At the r2SCAN+rVV10 level, TbAg3(CN)6·3H2O (P63/mcm) shows a mean Bader basin volume (Ag) of 21.8 Å³, a mean Bader basin volume (Tb) of 13.3 Å³, a mean Bader basin volume (C) of 12.3 Å³, a mean Bader basin volume (O) of 16.5 Å³, a mean Bader basin volume (N) of 18.1 Å³ and a mean Bader basin volume (H) of 2.0 Å³.